Calculated properties

With r²SCAN with independent particles and HSEsol's gap, we obtain for Ba4SbCl5 [Immm, #71] (gap: own, wavelength: 2000, thickness: 500) a spread in the absorption edge across light polarizations of 0.93 eV, a linear absorption coefficient at a wavelength of 2000 nm of 0.00 per μm, a maximum theoretical power conversion efficiency (PCE) of a solar absorber layer 500 nm thick of 25.5 % and a high-frequency dielectric constant ε_∞ in the independent-particle approximation of 4.08.
With r²SCAN+U with independent particles and r²SCAN+U's gap, we obtain for popovite (Cu5O2(AsO4)2) a spread in the absorption edge across light polarizations of 0.08 eV, a high-frequency dielectric constant ε_∞ in the independent-particle approximation of 4.53 and a linear absorption coefficient at a wavelength of 589 nm of 2.65 per μm.
Calculations on monoclinic Cu2GeS3 (gap: own, wavelength: 589, thickness: 500) with r²SCAN with independent particles and r²SCANh's gap yield a spread in the absorption edge across light polarizations of 0.13 eV, a linear absorption coefficient at a wavelength of 589 nm of 20.51 per μm, a maximum theoretical power conversion efficiency (PCE) of a solar absorber layer 500 nm thick of 31.2 % and a high-frequency dielectric constant ε_∞ in the independent-particle approximation of 9.27.
With r²SCAN with independent particles and HSE06's gap, we obtain for In2GeTe [I-42d, #122] (gap: HSE06, wavelength: 589, thickness: 500) a spread in the absorption edge across light polarizations of 0.11 eV, a linear absorption coefficient at a wavelength of 589 nm of 38.16 per μm, a maximum theoretical power conversion efficiency (PCE) of a solar absorber layer 500 nm thick of 8.7 % and a high-frequency dielectric constant ε_∞ in the independent-particle approximation of 13.47.
Calculations on AgMg2AlTe4 [I-42m, #121] with r²SCAN+rVV10 with independent particles and HSE06's gap yield a spread in the absorption edge across light polarizations of 0.11 eV, a high-frequency dielectric constant ε_∞ in the independent-particle approximation of 6.10, a maximum theoretical power conversion efficiency (PCE) of a solar absorber layer 500 nm thick of 7.3 % and a linear absorption coefficient at a wavelength of 589 nm of 0.00 per μm.
Calculations on ordered Sb2Te1.5S1.5 [Pmc21, #26] with r²SCAN with independent particles and HSE06's gap yield a spread in the absorption edge across light polarizations of 0.11 eV, a high-frequency dielectric constant ε_∞ in the independent-particle approximation of 16.68, a maximum theoretical power conversion efficiency (PCE) of a solar absorber layer 500 nm thick of 25.7 % and a linear absorption coefficient at a wavelength of 589 nm of 33.35 per μm.
With r²SCAN+U with independent particles and HSE06's gap, we obtain for Ni2InSbO6 [R3, #146] (gap: HSE06, wavelength: 589, thickness: 500) a spread in the absorption edge across light polarizations of 0.10 eV, a linear absorption coefficient at a wavelength of 589 nm of 0.00 per μm, a maximum theoretical power conversion efficiency (PCE) of a solar absorber layer 500 nm thick of 1.7 %, a high-frequency dielectric constant ε_∞ in the independent-particle approximation of 4.14 and an Abbe's number of 25.6.
With r²SCAN with independent particles and HSE06's gap, we obtain for SrCd2P2 [P-3m1, #164] a spread in the absorption edge across light polarizations of 0.09 eV and a high-frequency dielectric constant ε_∞ in the independent-particle approximation of 9.43.